DFT results

1. monoclinic Sc2GaAlS6 (scandium gallium aluminum sulfide) (space group Cm): PBEsol calculated band gap 0.6 eV
2. tetragonal CaNi2O4 (calcium nickel oxide) (space group I4_1/a): PBE lattice constant a 6.145 Å, lattice constant c 8.657 Å, density 4.499 g/cm³, mean distance to the nearest neighbour 1.918 Å, shortest distance from Ni to another atom 1.870 Å
3. trigonal TaW3Mo2N6 (tantalum tungsten molybdenum nitride) (space group P3m1), +1.6% biaxial strain in the (0001) plane, other dimensions held: PBEsol density of states within about 0.4 eV of the Fermi level 0.513 states/eV per atom, energy relative to the unstrained cell 13.08 meV/atom, mean in-plane stress, positive in tension 12.68 GPa
4. orthorhombic WMo3Te8 (tungsten molybdenum telluride) (space group Imm2), at 1.5 GPa: rev-vdW-DF2 volume 24 Å³ per atom
5. orthorhombic HfSn2SiO8 (space group Cmm2), -0.75% uniaxial strain along [010]: HSE06@PBE calculated band gap 3.8 eV
6. monoclinic SrLa2P2Cl2 (space group Cc): PET-MAD-S 1.6 (machine-learned potential) lowest optical phonon at the zone centre (negative if imaginary) 51.76 cm⁻¹
7. Nb2Mo (space group Fmmm): PBEsol density of states within about 0.2 eV of the Fermi level 0.843 states/eV per atom, mean Fermi velocity 6.221 10⁵ m/s, shear modulus (Hill average) 61.49 GPa, Young's modulus (Hill average) 168.2 GPa, Drude plasma energy (mean over directions) 8.149 eV, resistivity times mean free path, ρλ (mean over directions) 5.780 10⁻¹⁶ Ω m²
8. LaYAl2O6 (space group I-42m), +2.4% biaxial strain in the (001) plane: HSE06@PBE calculated smallest direct gap 5.653 eV
9. monoclinic In2GaAl3N6 (indium gallium aluminum nitride) (space group Cm): PBEsol calculated smallest direct gap 1.624 eV
10. orthorhombic Ru-Co compound Ru7Co (space group Pmmm): PET-OMat-S (machine-learned potential) volume 13 Å³ per atom
11. rock-salt hafnium nitride (space group Fm-3m): PBE (remark: without LO-TO splitting) highest zone-center phonon 487 cm⁻¹
12. PtMnSb (space group I-4m2): PBE (remark: not the ground state) density of states within about 0.4 eV of the Fermi level 0.486 states/eV per atom, largest spin moment on one atom 3.965 μB; vs experiment: PtMnSb (half-Heusler, F-43m): ordered moment = 4.02 μB (for Mn, spin moment only, XMCD sum rules)